Be3HgTe4 (space group P-43m); DFT (LDA) (remark: doubtful: it includes the strain energy of another functional's geometry); energy of mixing from HgTe and BeTe in the F-43m structure: 49.68 meV/atom